DFT results

PBEsol+DMFT gives the (11-20) facet of YCo2Zn [R3m] (6.0 Å slab) a largest long-lived d-shell local moment in the paramagnetic state of 0.765 μ_B, a largest equal-time local magnetic moment of any d shell of 1.552 μ_B and a quasiparticle mass enhancement of 2.032.
PBEsol+DMFT gives the (001) surface of V [Pm-3n] (6.5 Å film) a largest long-lived d-shell local moment in the paramagnetic state of 1.119 μ_B, a largest equal-time local magnetic moment of any d shell of 2.293 μ_B and a quasiparticle mass enhancement of 1.637.
PBEsol+DMFT gives Fe2GaSi [P4/mmm] a largest long-lived d-shell local moment in the paramagnetic state of 0.238 μ_B and a largest equal-time local magnetic moment of any d shell of 1.636 μ_B.
PBEsol+DMFT gives the (110) facet of CrTi2Te4 [C2/m] (3.6 Å slab) a largest long-lived d-shell local moment in the paramagnetic state of 4.425 μ_B and a largest equal-time local magnetic moment of any d shell of 4.493 μ_B.